First-principles data

compound; space group; theory; net spin moment [Bohr magnetons per atom]
tetragonal U₂PtC₂; I4/mmm; r2SCAN+rVV10; 0.6
hexagonal MnCoB; P-62m; DFT-r2SCAN; 1.3
orthorhombic LaPTe; Cmmm; DFT-HSE06; 0.0
CaCoSi; P4/nmm; DFT-r2SCAN; 0.0
MnV2O5; C2/c; PBE+U; 0.9
orthorhombic CaZrO3; Pnma; DFT-PBE; 0.0
trigonal Zn₄FeGaO₇; P3m1; r2SCAN+U; 0.0
tetragonal CsKTe; P4/nmm; DFT-PBE; 0.0
orthorhombic SrMgH₄; Cmc2₁; DFT-r2SCAN; 0.0
monoclinic LiTlGeCl₄; Cc; DFT-r2SCAN; 0.0
Cs2K4SbP; P4/mmm; r2SCAN+rVV10; 0.0
ZrTaN3; R-3; DFT-r2SCAN; 0.0
BeClF; Pna21; DFT-r2SCAN; 0.0
monoclinic ScHfTi₂N₅; Cm; DFT-r2SCAN; 0.0
triclinic Li₅B₃O₄F₆; P1; DFT-r2SCAN; 0.0
tetragonal NbSBr; I-4m2; r2SCAN+rVV10; 0.0